DFT results

Ga2AlAs3 (Cmc21), Cmc21 order with 44% unlike pairs
functional: GFN1-xTB (tight binding)
energy relative to the Cmc21 order with 33% unlike pairs: -3.590 meV/atom